Simulation summary

## In4PAsSb2 (space group I-4)
LDA results
calculated E_LUMO − E_HOMO: 0.031 eV

## Hf2ZrSnO8 (space group Pmmm), Vac_Hf^0 (site 2 of 2), 24-atom cell
HSE03 results
calculated E_LUMO − E_HOMO: 0.546 eV
total spin magnetic moment of the cell: 4 μB
largest atomic spin magnetic moment: 0.673 μB

## Ge3Si (space group P3m1), Vac_Ge^0 (site 2 of 6), 32-atom cell
PBEsol results
calculated E_LUMO − E_HOMO: 0.000 eV

## Al3InN4 (space group Pm-3m), C substituting for N (next to 6 Al), 12.5% C
HSEsol results
calculated E_LUMO − E_HOMO: 0.000 eV

## InGa6YN8 (space group P-42m), Co_Ga (site 1 of 3), 1 in 12
PBE results
calculated E_LUMO − E_HOMO: 0.000 eV

## In3Al2P2As3 (space group Cm), Pb_In (next to 1 As and 3 P), 1 in 9
LDA results
calculated E_LUMO − E_HOMO: 0.000 eV

## VS2O8 (space group R3), Li_i^0, 33-atom cell
HSE06 results
calculated E_LUMO − E_HOMO: 0.978 eV
total spin magnetic moment of the cell: 4 μB
largest atomic spin magnetic moment: 1.515 μB

## PdTa2Se5, Pd_Se^0 (next to 3 Ta) in a sheet, 32-atom cell
PBEsol results
calculated E_LUMO − E_HOMO: 0.000 eV

## Si4CGe3 (space group Pm)
PBE results
calculated E_LUMO − E_HOMO: 0.000 eV

## Ge5Si (space group Cm), Vac_Si^0, under +1% of biaxial strain in the (001) plane, 30-atom cell
PBEsol results
calculated E_LUMO − E_HOMO: 0.000 eV

## SrIn2P2 (space group P6_3/mmc), Vac_P^0, 30-atom cell
LDA results
calculated E_LUMO − E_HOMO: 0.000 eV

## Ag4SeTe (space group Pc), Se_Te^0, 24-atom cell
rSCAN results
calculated E_LUMO − E_HOMO: 0.120 eV

## In4GaAs5 (space group Cm), neutral In interstitial, 30-atom cell
WC results
calculated E_LUMO − E_HOMO: 0.000 eV

## zinc-blende GaSb (space group F-43m)
PBE results
calculated E_LUMO − E_HOMO: 0.057 eV

## In4Ga19GeAs24 (space group P3m1)
revPBE+D3(BJ) results
calculated E_LUMO − E_HOMO: 0.000 eV

## InGa3Sb3As (space group Amm2)
HSE06 results
calculated E_LUMO − E_HOMO: 0.024 eV

## Cs2SnI6 (space group Fm-3m), Vac_Sn^0, 36-atom cell
vdW-DF-cx results
calculated E_LUMO − E_HOMO: 0.000 eV

## ScGe2SbTe5 (space group P3m1), I_Te (next to 3 Sb), 20% I
rev-vdW-DF2 results
calculated E_LUMO − E_HOMO: 0.000 eV

## Sn4SSeTe2 (space group P2/m), S_Se^0, under -1.5% of biaxial strain in the (001) plane (on the ordered crystal's own axes), 32-atom cell
r2SCAN results
calculated E_LUMO − E_HOMO: 0.000 eV

## WSSe (space group P-3m1), Vac_W^0, 24-atom cell
HSE06 results
remark: doubtful: the moment doesn't fit the electron count, so bands are partly filled on this k-mesh
calculated E_LUMO − E_HOMO: 0.000 eV
total spin magnetic moment of the cell: 1.5 μB
largest atomic spin magnetic moment: 0.144 μB

## GeSb2Te4 (space group R3m), I_Te (next to 3 Ge and 3 Sb), 25% I
r²SCAN+rVV10 results
calculated E_LUMO − E_HOMO: 0.000 eV

## Si3Ge3N8 (space group Pm), Bi_Si (site 3 of 3), 1 in 6
PBEsol results
calculated E_LUMO − E_HOMO: 0.000 eV

## Cs2SeBr6 (space group Fm-3m), Ca substituting for Cs, 1 in 8
PBEsol results
calculated E_LUMO − E_HOMO: 0.000 eV

## Li2MnN2 (space group P-3m1), Vac_Mn^0, 45-atom cell
PBE0 results
calculated E_LUMO − E_HOMO: 1.063 eV
total spin magnetic moment of the cell: 20 μB
largest atomic spin magnetic moment: 3.153 μB